First-principles data

Q: What does WC give for Cr₂RhAu₅ (space group I4/mmm)?
A: The magnetic moment is 1.01 μ_B/atom.